First-principles data

HfTiC2 in R-3m / r2SCAN / density: 9.16 g/cm³ / energy above competing phases: 48 meV/atom / cohesive energy: 7.57 eV/atom / states at Fermi level: 0.12 per eV per atom
Ti4Hg4C3 in P-3m1, no spin / r2SCAN / density: 10.27 g/cm³ / cohesive energy: 4.55 eV/atom / states at Fermi level: 0.349 per eV per atom
B2 NiGa / revTPSS / density: 9.04 g/cm³ / states at Fermi level: 0.41 per eV per atom
CaHgMo2O8 in P2/c / r2SCAN+rVV10 / density: 6.07 g/cm³ / energy above competing phases: 14 meV/atom / cohesive energy: 5.32 eV/atom
Ti4Ru3 in R-3 / r2SCAN / density: 7.97 g/cm³ / energy above competing phases: 25 meV/atom / cohesive energy: 6.08 eV/atom / states at Fermi level: 0.35 per eV per atom
Sb3AsS6 in P2_1, spin-unpolarized / r2SCAN+rVV10 / density: 4.31 g/cm³ / cohesive energy: 3.26 eV/atom
LiBiSeI2 in P3m1 / r2SCAN+D4 / density: 5.37 g/cm³
Zn7Si3O12Te in P-43n / r2SCAN / density: 4.43 g/cm³ / energy above competing phases: 7 meV/atom / cohesive energy: 4.75 eV/atom
Pd5AgAu3In in P4/nmm / r2SCAN / density: 13.69 g/cm³ / energy above competing phases: 17 meV/atom / cohesive energy: 3.86 eV/atom / states at Fermi level: 0.36 per eV per atom
BaMn2As2 in I4/mmm / r2SCAN+rVV10 / density: 5.75 g/cm³ / energy above competing phases: -183 meV/atom / cohesive energy: 4.05 eV/atom
CuAlSi2P4 in I-4 / r2SCAN / density: 3.04 g/cm³ / energy above competing phases: -9 meV/atom / cohesive energy: 4.20 eV/atom
Nb2WMo2O14 in C2/m / r2SCAN+rVV10 / density: 4.79 g/cm³ / cohesive energy: 6.30 eV/atom
CoRh2S4 in C2/m / r2SCAN+rVV10 / density: 6.22 g/cm³ / energy above competing phases: 31 meV/atom / cohesive energy: 4.72 eV/atom / states at Fermi level: 0.14 per eV per atom
PbBe4Hf4Te4 in C2/m / r2SCAN+rVV10 / density: 8.86 g/cm³ / energy above competing phases: 100 meV/atom / cohesive energy: 4.77 eV/atom / states at Fermi level: 0.26 per eV per atom
HfSnO3 in R-3 / r2SCAN / density: 6.36 g/cm³ / energy above competing phases: 119 meV/atom / cohesive energy: 6.35 eV/atom
ScHfN in Cmmm / r2SCAN / density: 8.51 g/cm³ / energy above competing phases: 142 meV/atom / cohesive energy: 6.38 eV/atom / states at Fermi level: 0.53 per eV per atom
La11Al12O35 in Amm2 / r2SCAN / density: 6.15 g/cm³ / cohesive energy: 6.71 eV/atom / states at Fermi level: 0.228 per eV per atom
YSc2AlO6 in Cmc2_1 / r2SCAN / density: 4.32 g/cm³ / energy above competing phases: 85 meV/atom / cohesive energy: 6.95 eV/atom
Al3O4 in P21/m / r2SCAN+rVV10 / density: 3.42 g/cm³ / energy above competing phases: 112 meV/atom / cohesive energy: 6.33 eV/atom / states at Fermi level: 0.06 per eV per atom
CsSn2Br5 in I4/mcm / r2SCAN+rVV10 / density: 4.73 g/cm³ / energy above competing phases: -21 meV/atom / cohesive energy: 3.07 eV/atom
Ba7Ca8Ni(O2)16 in P1 / PBE0 / density: 4.30 g/cm³ / energy above competing phases: 101 meV/atom
NdScO3 in Pnma / r2SCAN / density: 6.07 g/cm³ / energy above competing phases: -47 meV/atom; vs experimental value: density = 6.122 g/cm³ (perovskite, from unit-cell volume)
CsSc13In12Hf5Se36 in P2/m / r2SCAN+rVV10 / density: 5.26 g/cm³ / energy above competing phases: 37 meV/atom / cohesive energy: 4.68 eV/atom
Bi2CoO3(SO4) in Pbcm / r2SCAN+U+rVV10 / density: 6.90 g/cm³ / energy above competing phases: 2 meV/atom
Zr4V4Ge3Si in Pm / r2SCAN / density: 6.68 g/cm³ / energy above competing phases: 32 meV/atom / cohesive energy: 5.55 eV/atom / states at Fermi level: 0.49 per eV per atom
MnTe2 in Pnnm / r2SCAN / density: 6.00 g/cm³ / energy above competing phases: 26 meV/atom / states at Fermi level: 0.16 per eV per atom; vs experimental value: MnTe2 (Pa-3): density = 6.15 g/cm³ (from lattice constant)
LaTa2O5N in Pnma / r2SCAN / density: 8.39 g/cm³ / energy above competing phases: 40 meV/atom / cohesive energy: 7.35 eV/atom
Mo16Co15Ga16 in I-43m / r2SCAN / density: 8.53 g/cm³ / energy above competing phases: 155 meV/atom / cohesive energy: 4.41 eV/atom / states at Fermi level: 0.32 per eV per atom
Cd2ZnBeS4 in I-4 / r2SCAN+rVV10 / density: 4.36 g/cm³ / energy above competing phases: 20 meV/atom / cohesive energy: 3.49 eV/atom
ZrAl8C7 in R-3m / r2SCAN+rVV10 / density: 3.49 g/cm³ / energy above competing phases: 12 meV/atom / cohesive energy: 5.94 eV/atom / states at Fermi level: 0.06 per eV per atom
OsSbSe in P2_1/c / r2SCAN+rVV10 / density: 10.84 g/cm³ / energy above competing phases: -71 meV/atom / cohesive energy: 4.94 eV/atom; vs experimental value: density = 10.89 g/cm³ (arsenopyrite type, 298 K, X-ray density)
SrCa3Se4 in R-3m / r2SCAN+rVV10 / density: 4.04 g/cm³ / energy above competing phases: 9 meV/atom / cohesive energy: 4.76 eV/atom